DFT results

formula  system  method  remark  Gibbs free energy change for the reaction at 25 °C [kJ mol⁻¹]
transformation of H2O plus Si(OH)3(CH2SiF3) into Si(OH)3(CH3) plus SiF3(OH) under aqueous conditions  non-ionized species at 1 mol·L⁻¹ in pure water, solvent not modeled explicitly  LC-ωPBE-D3(BJ)/SMD//B3LYP-D4  checked against only a few measurements  -77.4